Simulation summary

compound & space group & case & functional & electron affinity [eV] \\
\hline
ordered In₀.₄Ga₀.₆Sb(100) & Imm2, orthorhombic & 8.9 Å slab & PBEsol & 4.0 \\